An O atom (neighbours Ga at 1.82 Å (which has 3 O), Ga at 1.89 Å (4 O), In at 2.22 Å (5 O); 2.98 Å from the defect) at an O vacancy (charge +2; the missing O was bonded to 1 Ga and 2 Zn; nearest metals Ga at 2.5 Å, Zn at 2.8 Å, Zn at 2.9 Å, In at 3.0 Å and Ga at 3.7 Å) in low-density a-InGaZnO4 model with ρ = 4.75 g·cm⁻³ (broadening = 1 eV, energy calibrated to expt. ZnO peak) was studied in r2SCAN with half a core hole (remark: not checked against measurements; a learned potential made the glass), where its O K-edge σ_abs at peak 1 of 5 equals 1.00 Mb, its σ_peak (O K-edge, 2nd of 5 peaks) equals 0.85 Mb, its oxygen K-edge X-ray absorption cross section at peak 3 of 5 equals 0.83 Mb, its peak absorption cross section σ_peak at the oxygen K edge (4th peak out of 5) equals 0.90 Mb and its peak absorption cross section σ_peak at the oxygen K edge (5th peak out of 5) equals 0.56 Mb.